Calculated properties

When H⁺ ejection from gaseous CHF=CH under electron impact (products: CHFC + H⁺ + 2 e⁻) (parent molecule: 2-fluorovinyl radical) is calculated with PBE0-D3(BJ)//ωB97X-D3(BJ) (remark: not checked against measurements), the thermodynamic threshold (T = 0 K) is 17.87 eV. We ran r²SCAN-D4//ωB97X-D3(BJ) on dissociative electron ionisation of an isolated Mo(PF3)4 molecule into Mo(PF3)3⁺, neutral PF3 and 2 outgoing electrons (remark: not checked against measurements) and found that its thermodynamic threshold (T = 0 K) is 9.67 eV.